Simulation summary

scalar-relativistic Hartree-Fock gives an isolated neutral Sn–Te atom pair (lowest-energy state found, zero impact parameter, as a function of c.m. collision energy) (remark: not checked against measurements) a distance of closest approach r$_{0}$ at E = 1000 eV of 0.739 Å and a distance of closest approach r$_{0}$ at E = 3000 eV of 0.532 Å.

r2SCAN+rVV10 on rescaled rev-vdW-DF2 geometries predicts that inward hopping of H atoms at the Al$_{3}$Sc(111) surface with Al/Sc termination (1.1 × 10¹⁴ H atoms/cm², migration from the most favorable site no deeper than 2.15 Å to the most favorable one 2.15–4.3 Å deep) (remark: not checked against measurements) has an overall barrier height excluding zero-point energy of 0.36 eV.

PBEsol + defect scattering theory gives the nitrogen interstitial (N$_\text{i}$) in cubic Al$_{2}$Ca (space group #227) (remark: not checked against measurements) a dilute-limit defect resistivity per at.% of 15.5 μΩ cm per at.%.

r2SCAN+rVV10 gives t-phase ZrO$_{2}$ (P42/nmc) with 12.5% Y (cation-site basis) and 3.12% compensating O vacancies (O-site basis) (in-plane cell vectors of the polar phase's (111) plane scaled by +2% biaxial strain, own orientation of lowest energy, one special quasi-random Zr$_{28}$Y$_{4}$O$_{62}$ cell) (remark: the tetragonal cell is distorted, and is tetragonal only on average) an average Bader charge of Y of 2.27 e, an average Bader charge of Zr of 2.69 e and an average Bader charge of O of -1.36 e.

r2SCAN gives an In atom (bonded to 5 O; 3.21 Å from the defect) at interstitial H (charge -1; as H on metal; nearest metals Zn at 1.5 Å, Ga at 2.1 Å, In at 2.6 Å, In at 3.2 Å and Ga at 3.5 Å) in amorphous In-Ga-Zn oxide (In:Ga:Zn = 2:1:1) (remark: such values missed their lab check, which had only other elements; a learned potential made the glass; usually not the lowest form at this charge) a ¹¹⁵In quadrupolar coupling constant C_Q of -252 MHz and a quadrupolar asymmetry of 0.58.

LAK on r2SCAN geometries predicts that an O atom (bonded to 1 In, 1 Ga and 1 Zn at 1.83 to 2.10 Å) in low-density a-InGaZnO$_{4}$ (ρ = 5.24 g/cm³) (quenched sample no. 1, free of defects) (remark: such values missed their lab check; a learned potential made the glass) has a ¹⁷O quadrupole coupling C_Q (eQV_zz/h) of 5.05 MHz.

HSE06 predicts that a missing nitrogen atom (v$_\text{N}$) in w-AlN (charge -2, spin 1/2, about Cs symmetry, nucleus: N with 4 Al at 1.85 to 2.04 Å, 2.04 Å from the atom with the most spin) has a ¹⁴N isotropic hyperfine coupling constant of 14.7 MHz, a ¹⁴N anisotropic hyperfine constant b (A∥ = a + 2b) of 0.99 MHz, a quadrupolar coupling constant C$_{Q}$ for nitrogen-14 of 0.33 MHz, a η$_{EFG}$ of 0.38, a net spin within the atom's Voronoi cell of 0.040 electrons and a spin-up minus spin-down s occupation in the atom's PAW sphere of 0.005 electrons.

CCSD(T)//ωB97X-D3(BJ) gives the gas-phase electron-impact dissociative ionization SiHF$_{2}$Br + e⁻ → Br⁺ + SiHF$_{2}$ + 2e⁻ (remark: not checked against measurements) a 0 K thermochemical threshold energy of 15.89 eV.

r2SCAN on r2SCAN+rVV10 geometries gives a Cl atom (bonded to Al of the surface) of reacted SiH3Cl (split into SiH3 (on O) and Cl (on Al)) on bare (0001) surface of α-Al$_{2}$O$_{3}$ (surface concentration Γ = 0.73 nm⁻²) (remark: other products may be lower) a ground-state partial charge on Cl from Bader analysis of -0.84 e, a Cl Bader charge (core-hole state, incl. hole charge) of 0.03 e and a core-hole-induced increase in the adsorbate's Bader electron count (overestimates CT) of 0.13.

TASK gives V_O with 2 added H near the a-SiO$_{2}$/a-InGaZnO$_{4}$ interface (z = 1.3 Å into amorphous InGaZnO$_{4}$, with z = 0 at interface 1) (remark: one site in one model; the glass itself may hold the carrier; the passivant doesn't stay bonded at the defect; includes a wider rearrangement of the stack; an unsure charge correction; the same calculation in HSE06 missed its lab check) an E$_{t}$ − E$_{v}$ (+4/+2), a-InGaZnO$_{4}$ of 1.57 eV.

HISS + transition-state theory with a kT/h prefactor gives an N dangling bond (backed by two Si) near the interface of Si3N4 on Si(001) (0.1 Å into the amorphous Si3N4 from interface 1, total charge +1, reaction: N-H → bare N + H in a nearby bond) (remark: one path at one site in one model; a carrier stays in the bands, so the reacting atoms have another charge; not checked against measurements) an order of magnitude, log10(k/s⁻¹), of the forward rate with zero-point vibrational energy correction at 125 °C of -19.9, an order of magnitude, log10(k/s⁻¹), of the forward rate with zero-point vibrational energy correction at 400 °C of -6.3, a log10 of the backward rate constant in s⁻¹, including ZPE correction, at 125 °C of 1.7 and a log10 of the backward rate constant in s⁻¹, including ZPE correction, at 400 °C of 6.5.

HSE06 gives the aluminum-vacancy pair (Al$_\text{Hf}$–v$_\text{O}$) in monoclinic ordered Hf$_{0.5}$Zr$_{0.5}$O$_{2}$ (space group #7) (polar orthorhombic phase, Hf and Zr in alternate (001) planes, charge 0, spin 1/2, on the O site with 2 Hf and 2 Zr at a mean 2.19 Å, about C1 symmetry, nucleus: Hf with 7 O at 2.07 to 2.25 Å, 3.77 Å from the atom with the most spin) a net spin within the atom's Voronoi cell of 0.004 electrons and a d-orbital spin population in the atom's PAW sphere of 0.004 electrons.

ωB97M-V//ωB97X-D3(BJ) predicts that the gas-phase dissociation RuCpMe(CO)2⁺ → RuMe(CO)2⁺ + Cp (remark: not checked against measurements) has a ΔE$_{diss}$(0 K) of 3.63 eV.

ωB97X-D3(BJ) gives gaseous GaCl2(PH3) (name: dichloro(phosphine)gallium) a zero-point energy of 0.800 eV, a lowest harmonic vibrational wavenumber of 51 cm-1 and a highest vibrational frequency in the harmonic approximation of 2534 cm-1.

r2SCAN+rVV10 gives the etch step (*N)3SiF + HF(g) → (*N)2SiF2 + *NH (HF breaking the Si-N back bond) on a-Si$_{3}$N$_{4}$ with 4.3 NH$_{2}$/nm² and 4.3 NH/nm² (fourfold-coordinated Si, initially 1.61 Å from F and 1.74/1.74/1.75 Å from its N neighbors, 1.75 Å bond dissociates, 1.16 nm² simulation cell) (remark: this method missed its lab check on barriers; its edge-sharing tetrahedra may be unusually reactive; one patch of a glass that a learned potential made; one site of one small amorphous model; the surface is metastable, as it has a lower form) an activation energy from the adsorbed state of 1.81 eV, a transition-state energy minus the sum of the isolated reactant energies of 1.13 eV and a back-reaction barrier of 0.75 eV.

optB88-vdW on rev-vdW-DF2 geometries gives an ordered monolayer of the sulfonic acid C10H5F17O3S (R-SO3H → RSO3* + H*, R = 1H,1H,2H,2H-perfluorodecyl, H* on a surface anion) on HfO$_{2}$($\bar{1}$11) (monoclinic, clean surface) (molecular coverage 2.29 nm⁻², 1 per periodic cell) (remark: not checked against measurements) a SAM formation energy per molecule vs the unfunctionalized surface and gas-phase precursor (negative if exothermic) of -4.27 eV.

PBE0-D3(BJ)/SMD//B3LYP-D4 predicts that the Si–N bond-breaking reaction between HF$_{2}$⁻ and a cluster mimicking silicon nitride (Si(NH$_{2}$)$_{2}$(OH)-N(SiH$_{3}$)$_{2}$) under aqueous conditions (3 added explicit waters, c(etchant) = 1 mol/L, along the associative path) (remark: this method missed its lab check; probably overstates the barrier, as another protonated group would leave first; ωB97M-V's Si-N barriers are far below those from measured etch rates) has an activation free energy at 25 °C (largest rise from the reactants or any earlier minimum) of 60.0 kJ/mol and a base-10 logarithm of the per-bond Eyring rate in s⁻¹ at 25 °C and an etchant concentration of 1 mol L⁻¹ of 2.3.

HSE06 predicts that a Si atom (bonded to 1 H at 1.60 Å and 3 Si at 2.33 to 2.35 Å; bonded to the added H; 7.0 Å into the Si from the Si/SiO2 interface at the channel's lower face) at interstitial H (charge +1; 7.8 Å into the Si from the Si/SiO2 interface at the channel's lower face) in a stack of HfO$_{2}$/SiO$_{2}$ bilayer on (001) silicon (remark: one small model of the interface) has a ground-state IAO charge of Si of 0.22 e.

B2GP-PLYP-D3(BJ)//ωB97X-D3(BJ) gives the gas-phase dissociative ionization e⁻ + RuF(CO)3 → RuF(CO)2⁺ + CO + 2 e⁻ (remark: not checked against measurements; a ground state's spin is unsure) a 0 K thermochemical threshold energy of 10.47 eV.

r2SCAN predicts that an O atom (bonded to 3 In and 1 Zn; 3.18 Å from the defect) at an O vacancy holding one H (charge +1; as H on metal; the missing O was bonded to 3 In and 1 Zn; nearest metals Zn at 1.9 Å, In at 2.2 Å, In at 2.6 Å, In at 2.7 Å and Zn at 2.7 Å) in amorphous indium-zinc oxide (1:1 In:Zn) (remark: such values missed their lab check; a learned potential made the glass; the sign means little, as η is near 1) has a ¹⁷O quadrupole coupling C_Q (eQV_zz/h) of -1.95 MHz and a quadrupolar asymmetry of 0.99.

optB88-vdW//r2SCAN+rVV10 predicts that an inhibitor layer of pyrrole (bound by pyrrole → C4H4N* + ½ H2) on bare (110) face of molybdenum (in-plane cell area 1.54 nm²) (remark: r2SCAN+rVV10 missed its lab check on layers' densities and losses; the full layer is unfavourable at 200 °C and 100 Pa) has a ΔE$_{rxn}$ per added molecule, 3.9 → 4.6 nm⁻² of -0.16 eV and a ΔE$_{rxn}$ per added molecule, 4.6 → 5.2 nm⁻² of -0.01 eV.

r2SCAN+rVV10//rev-vdW-DF2 gives Mo(cyclo[CCHCHCHCHCH]) adsorbed on Si-terminated tetragonal MoSi2(112) precovered with 9.7 Si per nm² (slab cell with a surface area of 1.24 nm²) (remark: the same calculation in rev-vdW-DF2 missed its lab check on clean surfaces; the surface itself rearranges; the layer rearranges into a lower form than its reference) a formation energy with Mo(s), CH$_{4}$(g) and H$_{2}$(g) as reference states of 6.35 eV.

PBEsol gives the band of the bend of OH bonded to Si (the lower in wavenumber of 2 such; one mode per cell) at the reacting site before the step O-Hf(C5H5)(NMe2)2* → O-HfH(C5H5)(NMe2)* + MeN=CH2 (earlier: HfCp(NMe2)3 binds at O-H and loses NMe2 as HNMe2) on α-cristobalite SiO2(101) with 4.9 single silanols per nm² (1.6 nm² cell) (remark: such values missed their lab check in r2SCAN+rVV10) a harmonic vibrational wavenumber ν̃ of 1095 cm-1.

LAK gives orthorhombic ScNiSi$_{3}$ (space group #65) (structure optimized with r2SCAN, axes chosen so that b > a > c) a resistivity–mean free path product for transport along a, constant-λ approximation of 14.4 ×10⁻¹⁶ Ω m², a product of bulk resistivity and electron mean free path for current along b, with constant mean free path of 48.1 ×10⁻¹⁶ Ω m², a ρ₀λ product along c (constant mean free path approximation) of 15.0 ×10⁻¹⁶ Ω m² and a ρ·λ (constant-MFP model, with ρ taken as 3/Tr σ) of 19.1 ×10⁻¹⁶ Ω m².

CCSD(T)//PBE0-D3(BJ) predicts that the gas-phase reaction TiH(NEt2)3 → Ti(NEt2)2 + HNEt2 (remark: not checked against measurements; the saddle lies below the separated products; the products need a change of spin) has a Δ‡H at 298 K (one step) of 204.0 kJ/mol.

DD-RSH-CAM predicts that substitutional lead (Pb$_\text{C}$) in cubic C (space group #227) has a nearest-neighbour distance d$_{NN}$ of Pb (neighbour: C), charge +1 of 1.91 Å, an off-center displacement of Pb (charge state +1) of 0.02 Å, a nearest-neighbour distance d$_{NN}$ of Pb (neighbour: C), charge 0 of 1.91 Å and an off-center displacement of Pb (charge state 0) of 0.00 Å.

r2SCAN+rVV10 predicts that wurtzite Al0.67Sc0.33N with Ga on 8.33% of the cation sites ((0001) film at +3% biaxial strain, one quasi-random Al28Sc16Ga4N48 cell) has a crystal volume per cation-sublattice site of 23.54 Å^3, an axial ratio c/a of 1.428, an average internal cell parameter u, in units of c of 0.4148 and a mean biaxial stress (tension positive) of 7.4 GPa.

r2SCAN+rVV10//rev-vdW-DF2 predicts that MoH2Cp2 adsorbed on Si-terminated Mo5Si3(110) (remark: the same calculation in rev-vdW-DF2 missed its lab check) has a ΔE$_{ads}$ (negative for stable adsorption) of -1.71 eV and a formation energy with Mo(s), CH$_{4}$(g) and H$_{2}$(g) as reference states of 11.46 eV.

HSE06 on r2SCAN+rVV10 geometries predicts that rock salt GaN with Zn on 18.8% of the cation sites and compensating vacancies on 6.25% of the N sites (stress-free, one quasi-random Ga39Zn9N45 cell) (remark: the same calculation in r2SCAN+rVV10 missed its lab check) has an energy referenced to the wurtzite polymorph of 702.3 meV per formula unit.

transition-state theory with Eckart tunneling on r2SCAN-D4//ωB97X-D3(BJ) gives the gas-phase oxidative addition Rh(CH2CHCH2)(CO)2 + SiH2Cl2 → Rh(CH2CHCH2)(SiH2Cl)Cl(CO)2 (remark: the same calculation in ωB97M-V missed its lab check on rates; may be far slower at low pressure) a log10(k$_{∞}$/cm³ molecule⁻¹ s⁻¹) at 100 °C of -24.3, a log10(k$_{∞}$/cm³ molecule⁻¹ s⁻¹) at 200 °C of -22.4, a log10(k$_{∞}$/cm³ molecule⁻¹ s⁻¹) at 300 °C of -21.2 and a log10(k$_{∞}$/cm³ molecule⁻¹ s⁻¹) at 400 °C of -20.3.

rev-vdW-DF2 gives SiBrCl$_{2}$ adspecies on the Si termination of Mo$_{3}$Si(110) (remark: this method missed its lab check) an E$_{f}$ (vs. HCl(g), SiH$_{4}$(g), HBr(g), H$_{2}$(g)) of -3.86 eV.

scalar-relativistic r2SCAN predicts that an isolated pair of neutral Ni and Nb atoms (lowest electronic state found, head-on collision, by centre-of-mass energy) (remark: not checked against measurements) has a distance of closest approach r$_{0}$ at E = 1 eV of 1.651 Å, a distance of closest approach r$_{0}$ at E = 3 eV of 1.573 Å, a distance of closest approach r$_{0}$ at E = 10 eV of 1.422 Å, a distance of closest approach r$_{0}$ at E = 30 eV of 1.237 Å, a distance of closest approach r$_{0}$ at E = 100 eV of 1.009 Å and a distance of closest approach r$_{0}$ at E = 300 eV of 0.801 Å.